First-principles data

## Ti₃O₄ [I4/mmm]
DFT (r2SCAN) results
density: 4.97 g cm⁻³
energy relative to competing phases: 40 meV atom⁻¹
crystal binding energy relative to isolated atoms: 6.65 eV per atom
DOS(EF): 0.30 per eV per atom

## TiAg3 [P4/nmm]
DFT (r2SCAN) results
density: 8.96 g cm⁻³
energy relative to competing phases: 2 meV atom⁻¹
crystal binding energy relative to isolated atoms: 3.35 eV per atom
DOS(EF): 0.32 per eV per atom

## BaSr3SbAsO [I4mm]
DFT (r2SCAN) results
density: 4.76 g cm⁻³
energy relative to competing phases: -2 meV atom⁻¹
crystal binding energy relative to isolated atoms: 4.10 eV per atom

## Ba3SnRuO7 [Cmcm]
DFT (r2SCAN) results
density: 6.84 g cm⁻³
energy relative to competing phases: 33 meV atom⁻¹
crystal binding energy relative to isolated atoms: 5.31 eV per atom

## scandium(III) iodide (ScI₃) [R-3]
r2SCAN+rVV10 results
density: 4.66 g cm⁻³
energy relative to competing phases: -250 meV atom⁻¹
crystal binding energy relative to isolated atoms: 3.58 eV per atom
lab value: density 4.7 g/cm³, cohesive energy 3.23 eV per atom (heats of formation)

## ScCoGa₄ [Cmcm]
DFT (r2SCAN) results
density: 6.76 g cm⁻³
energy relative to competing phases: 56 meV atom⁻¹
crystal binding energy relative to isolated atoms: 3.76 eV per atom
DOS(EF): 0.33 per eV per atom

## Pb₇SiTe₈ [Fm-3m]
r2SCAN+rVV10 results
density: 7.86 g cm⁻³
energy relative to competing phases: 75 meV atom⁻¹
crystal binding energy relative to isolated atoms: 3.27 eV per atom

## FeCo₃Al₂ [P4/mmm]
DFT (r2SCAN) results
density: 6.95 g cm⁻³
energy relative to competing phases: 22 meV atom⁻¹
crystal binding energy relative to isolated atoms: 4.76 eV per atom
DOS(EF): 0.22 per eV per atom

## calcium carbodiimide (CaCN₂) [R-3m]
DFT (r2SCAN) results
density: 2.30 g cm⁻³
energy relative to competing phases: -453 meV atom⁻¹
crystal binding energy relative to isolated atoms: 5.84 eV per atom
lab value: density 2.29 g/cm³ (hexagonal, 298 K)

## tripotassium arsenide (K₃As) [P6₃/mmc]
r2SCAN+rVV10 results
density: 2.19 g cm⁻³
energy relative to competing phases: -95 meV atom⁻¹
crystal binding energy relative to isolated atoms: 1.93 eV per atom
lab value: density 2.14 g/cm³

## La₁₂Co₅In [Immm]
DFT (r2SCAN) results
density: 6.70 g cm⁻³
energy relative to competing phases: 32 meV atom⁻¹
crystal binding energy relative to isolated atoms: 4.17 eV per atom
DOS(EF): 0.65 per eV per atom

## LiUO3 [R3c]
DFT (r2SCAN) results
density: 7.62 g cm⁻³
energy relative to competing phases: -33 meV atom⁻¹
crystal binding energy relative to isolated atoms: 6.30 eV per atom

## spinel zinc gallium oxide [Fd-3m]
DFT (r2SCAN) results
density: 6.18 g cm⁻³
energy relative to competing phases: -54 meV atom⁻¹
crystal binding energy relative to isolated atoms: 4.66 eV per atom
lab value: density 6.1544 g/cm³

## rubidium ditungstate (Rb₂W₂O₇) [P2₁/c]
DFT (r2SCAN) results
density: 6.34 g cm⁻³
energy relative to competing phases: -19 meV atom⁻¹
crystal binding energy relative to isolated atoms: 5.78 eV per atom

## Y₃RuGe₂ [Pnma]
DFT (r2SCAN) results
density: 6.17 g cm⁻³
energy relative to competing phases: 46 meV atom⁻¹
crystal binding energy relative to isolated atoms: 5.21 eV per atom
DOS(EF): 0.58 per eV per atom

## potassium difluorophosphate (KPO₂F₂) [Pnma]
DFT (r2SCAN) results
density: 2.51 g cm⁻³
energy relative to competing phases: 4 meV atom⁻¹
crystal binding energy relative to isolated atoms: 4.65 eV per atom